Simulation summary

At the r2SCAN+rVV10 level, the reaction Mg-O + NH3 → Mg-NH2 + H-O of one molecule with one Mg-O bond in MgSiO3 (amorphous) (at one 1.88 Å bond picked for a low product, with the attacked Mg bonded to 4 O, and the leaving O to 1 Si and 2 Mg at angles of 118° and 119° to the bond, in the product) (remark: a learned potential made the glass; other bonds change too; the attacked bond doesn't fully break) shows a partial charge of the attacked magnesium from Bader analysis of 1.70 e, a partial charge (Bader) on the leaving O of -1.51 e, a Bader effective charge of the N atom originating from the molecule of -1.51 e and a QTAIM charge of the transferred H atom of 0.67 e.